Computed values

When Sr3Zn2Ge2 (Immm) is calculated with r²SCAN, the average volume per atom is 28.1 Å³ per atom. When CaLiSb (F-43m) is calculated with r²SCAN, the average volume per atom is 29.9 Å³ per atom.